r²SCAN+rVV10 gives the Ni(111)–Pb-terminated tetragonal perovskite-type PbTiO3(100) interface (remark: this method failed a lab check: a work of adhesion's change between two substrates) an ideal work of separation (W_sep) of 1.14 J/m², a work of adhesion (lesser of the work of separation and twice the metal surface energy) of 1.14 J/m² and a Young–Dupré contact angle of 123 °.

r²SCAN+rVV10 gives zinc-blende BeTe(110) grown on cubic Ba2MgWO6(110) a separation work of 0.83 J/m², a shortest interatomic distance across the interface of 1.55 Å and an interface dipole potential of 1.79 eV.

r²SCAN+rVV10 predicts that monoclinic Ni3Sn4(001) grown on chalcopyrite MgGeAs2(001) (remark: this method failed a lab check: work of separation) has a separation work of 1.48 J/m².

r²SCAN+rVV10 gives cubic Co2MnGa(100) grown on cubic MgS(100) (remark: this method failed a lab check: work of separation) a separation work of 1.39 J/m².

r²SCAN+rVV10 predicts that trigonal SiO2(01-11) grown on half-Heusler NdPdBi(110) has a separation work of 1.25 J/m², a shortest interatomic distance across the interface of 2.25 Å and an interface dipole potential of 0.81 eV.

r²SCAN+rVV10 gives tetragonal TaO2(100) grown on tetragonal V8N(210) a separation work of 4.31 J/m², a shortest interatomic distance across the interface of 1.93 Å and a contact potential difference of 0.07 eV.

r²SCAN+rVV10 predicts that Cmc21 SrBi2Ta2O9(100) on Fd-3m Ge(100) has a separation work of 1.31 J/m², a shortest interatomic distance across the interface of 1.84 Å and an interface dipole potential of 0.89 eV.

r²SCAN+rVV10 predicts that TiN(001) on Sr-ended SrZrO3(101) (orthorhombic perovskite structure) (remark: this method failed a lab check: a work of adhesion's change between two substrates) has an ideal work of separation (W_sep) of 1.00 J/m², a work of adhesion (lesser of the work of separation and twice the metal surface energy) of 1.00 J/m² and a Young–Dupré contact angle of 116 °.

r²SCAN+rVV10 predicts that trigonal BaMg2Bi2(0001) grown on tetragonal ZrO2(001) has a separation work of 0.88 J/m², a shortest interatomic distance across the interface of 2.00 Å and an interface dipole potential of 0.08 eV.

r²SCAN+rVV10 predicts that Fm-3m MgSe(100) on I-42d ZnSnSb2(100) has a separation work of 0.21 J/m², a shortest interatomic distance across the interface of 2.66 Å and an interface dipole potential of -0.41 eV.

r²SCAN+rVV10 gives Cmcm CrB(010) on P63/mmc WB2(10-12) a separation work of 4.66 J/m², a shortest interatomic distance across the interface of 2.10 Å and a contact potential difference of -0.69 eV.

r²SCAN+rVV10 predicts that cubic ZrN(100) grown on cubic LaP(100) (remark: this method failed a lab check: work of separation) has a separation work of 1.22 J/m².

r²SCAN+rVV10 gives cubic ZrN(100) grown on rhombohedral Bi2Te3(0001) (remark: this method failed a lab check: work of separation) a separation work of 0.94 J/m².

r²SCAN+rVV10 predicts that cubic PbS(100) grown on tetragonal AlGaAs2(100) [zincblende (110)] has a separation work of 0.65 J/m², a shortest interatomic distance across the interface of 2.29 Å and an interface dipole potential of -1.46 eV.

r²SCAN+rVV10 predicts that monoclinic Ga2Se3(010) grown on tetragonal MgF2(100) has a separation work of 0.18 J/m², a shortest interatomic distance across the interface of 2.20 Å and an interface dipole potential of 0.03 eV.

r²SCAN+rVV10 predicts that P63/mmc Ta2AlC(0001) on P-3m1 Ta2C(0001) has a separation work of 6.95 J/m², a shortest interatomic distance across the interface of 3.01 Å and a contact potential difference of 0.06 eV.

r²SCAN+rVV10 predicts that orthorhombic BaZnOS(010) grown on trigonal BaMg2As2(0001) has a separation work of 0.59 J/m², a shortest interatomic distance across the interface of 2.46 Å and an interface dipole potential of -0.08 eV.

r²SCAN+rVV10 gives rhombohedral LiPb(10-11) grown on orthorhombic PtSi(100) a separation work of 2.01 J/m², a shortest interatomic distance across the interface of 2.50 Å and a contact potential difference of -2.34 eV.

r²SCAN+rVV10 predicts that Pmc21 AlInN2(100) [wurtzite (11-20)] on Pnma Sb2Se3(100) has a separation work of 0.53 J/m², a shortest interatomic distance across the interface of 2.17 Å and an interface dipole potential of -0.66 eV.

r²SCAN+rVV10 predicts that tetragonal SrMoO4(112) grown on orthorhombic K2S3(010) has a separation work of 0.91 J/m², a shortest interatomic distance across the interface of 2.62 Å and an interface dipole potential of 0.20 eV.

r²SCAN+rVV10 predicts that Os(0001) on NaTaO3(120) (orthorhombic perovskite structure) (remark: this method failed a lab check: a work of adhesion's change between two substrates) has an ideal work of separation (W_sep) of 1.15 J/m², a work of adhesion (lesser of the work of separation and twice the metal surface energy) of 1.15 J/m² and a Young–Dupré contact angle of 133 °.

r²SCAN+rVV10 predicts that P63/mmc K3Bi(0001) on R-3c Al2O3(01-12) has a separation work of 0.42 J/m², a shortest interatomic distance across the interface of 2.61 Å and an interface dipole potential of -1.52 eV.

r²SCAN+rVV10 predicts that C2/m Ga4GeO8(20-1) on P63/mmc SrAgP(0001) has a separation work of 1.82 J/m², a shortest interatomic distance across the interface of 2.40 Å and an interface dipole potential of 1.66 eV.

r²SCAN+rVV10 gives the Cu(111)–ruthenium diboride-type RuB2(110) interface an ideal work of separation (W_sep) of 3.56 J/m², a work of adhesion (lesser of the work of separation and twice the metal surface energy) of 3.56 J/m², a Young–Dupré contact angle of 23 ° and a film–substrate separation of 1.69 Å.